formula, symmetry, functional, average transport spin polarization P (phonon scattering only) [%], max. current spin polarization P_max over all directions (e–ph scattering only) [%], absolute value of the average spin polarisation of the phonon-limited current [%], phonon contribution to the resistivity at room temperature along the best-conducting axis [μΩ cm]
FeCo₁₀B₃, "Fm3̄m, no. 225", DFT-PBEsol, 80, 80, 80, 39.12
La2Mn3Cu9P7, P-6, DFT-PBEsol, 20, 46, 20, 141.38
Fe₁₃Si₃, "Pm3̄m, no. 221", DFT-PBEsol, 21, 21, 21, 30.82
MnCo₆As₄, "P6̄m2, no. 187", DFT-PBEsol, 61, 64, 61, 58.70
Gd2Fe3Ni7, C2/m, DFT-PBEsol, -81, 86, 81, 17.09